Simulation summary

1. the gas-phase dissociative ionization e⁻ + Cr(C2Me2)(CO)4 → Cr(C2Me2)(CO)3 + CO⁺ + 2 e⁻, C2Me2: 2-butyne: ωB97M-V//ωB97X-D3(BJ) (remark: not checked against measurements; a ground state's spin is unsure) 0 K thermochemical threshold energy 15.81 eV
2. β-Si3N4(0001) with 6.0 NH2 and 6.0 NH per nm², C atom (in a molecule with no bond to the surface; bonded to 3 H and C; one of 2 alike) of intact adsorbed Hf(MeCp)2Me(OMe), coverage 0.67 per nm²: r2SCAN ΔSCF on r2SCAN+rVV10 geometries (remark: its lab check passed, but had no case like this) C 1s core-level binding energy (CLBE, from the surface's pre-adsorption vacuum level, aligned to one measured peak) 289.17 eV
3. the reaction Hf(CH3)(Cp)* → Hf(Cp)* + CH3* on Hf/N-terminated HfN(100): optB88-vdW//rev-vdW-DF2 (remark: this method puts whole depositions too far uphill) reaction energy for separately adsorbed reactants and products 0.73 eV
4. AlN(0001), with three F for every four top Al atoms, surface Al atom (bonded to 3 N, and to C of the adsorbate; 1.6 Å below the adsorbate-free surface's top heavy atom) beside reacted GaMe3 (split into C2H6Ga (on Al and F) and CH3 (on Al)), coverage 1.00 per nm²: r2SCAN ΔSCF on r2SCAN+rVV10 geometries (remark: its lab check passed, but had no case like this; the slab has an unscreened polarization field; the slab's own field lowers the top's lines by roughly 0.55 eV against the substrate's; other products may be lower) Al 2p3/2 chemical shift referenced to the substrate's own Al 2p3/2 line -0.92 eV, initial-state Al 2p3/2 chemical shift referenced to the substrate signal -1.06 eV